DFT results

[r2SCAN+rVV10] one NO molecule on free-standing monolayer 1H-MoS2 with a vacancy of one Mo and all its six S neighbours, in its physisorption well (remark: the molecule can also react with the sheet): COM–sheet midplane separation = 3.30 Å, lateral COM distance from the defect centre = 0.13 Å, angle between the line from the molecule's N to its O and the normal that points away from the sheet = 160 degrees, net Bader charge on the molecule = 0.00 e, min. r(O_mol···S_sheet) = 3.54 Å, min. r(O_mol···Mo_sheet) = 4.14 Å